DFT results

## Na4CuAgP2 [C2/m]
DFT (r2SCAN) results
theoretical band gap: 0.96 eV